{"formula": "Sr2AlVO6", "sg": "Fm-3m, #225", "xc": "PET-MAD-S 1.6 (machine-learned potential)", "remark": "without LO-TO splitting", "highest Γ-point phonon frequency [1/cm]": 813}